DFT results

At the RPBE level, trigonal MgSnN₂ (magnesium tin nitride) in P3m1 shows an atomic volume of 15.2 Å³/atom.
At the LDA level, monoclinic ordered Hg₀.₇₅Zn₀.₂₅S₀.₅Se₀.₅ in Cm shows a lowest zone-centre optic mode frequency (negative when imaginary) of 19.59 cm^-1.